* trigonal AgZnGa (11-20) (space group P3m1, #156), film 5.8 angstroms in thickness: PET-OMat-S (machine-learned potential) surface energy 0.62 J/m2
* rhombohedral Mg2Pb2SnS5 (space group R3m, #160), neutral Pb vacancy (site 1 of 2), relative to the pure elements, supercell of 30 atoms: r2SCAN+SOC (remark: doubtful: it includes the strain energy of another functional's geometry) formation energy 0.53 eV
* tetragonal BaPt4Al4 (001) (space group I4/m, #87), film 9.2 angstroms in thickness: HSE work function 4.31 eV
* monoclinic In3Ga2P4Sb (space group Cm, #8): MACE-MPA-0 (machine-learned potential) bulk modulus 65 GPa
* hexagonal perovskite Ba3LaRu2O9, S at the O position (6-fold site), on 1 of 18 sublattice sites: N12 (remark: doubtful: the moment doesn't fit the electron count, so bands are partly filled on this k-mesh) theoretical gap between filled and empty levels 0.000 eV
* orthorhombic ZrMoSi4C6 (space group Pmm2, #25), neutral Si vacancy (site 2 of 4), relative to the pure elements, supercell of 48 atoms: r²SCAN formation energy 5.48 eV
* tetragonal Ti6CON (space group P4_2nm, #102): HSE (remark: doubtful: the cell and its end members may not have kept one structure) energy of mixing from Ti6C2N and Ti6O2N in the P42/mnm structure -27.47 meV/atom
* monoclinic YAgS2 (space group C2/m, #12): HSE theoretical band gap 3.05 eV
* rhombohedral SrNiH6 (space group R-3m, #166), neutral H vacancy, relative to the pure elements, supercell of 32 atoms: r²SCAN formation energy 0.78 eV
* tetragonal CrTi2ZrN4 (space group I4/mmm, #139), neutral Zr vacancy, 32-site supercell: AM05 (remark: doubtful) net spin moment of the cell 9.952 μB
* Ni2CuIn (space group I4/mmm): optB88-vdW (remark: without LO-TO splitting) highest zone-center phonon frequency 236 cm-1
* Ti2Ru (space group P4/mmm), neutral Ti vacancy (13-fold site), 24-atom cell, Ti-rich: r²SCAN formation energy 3.14 eV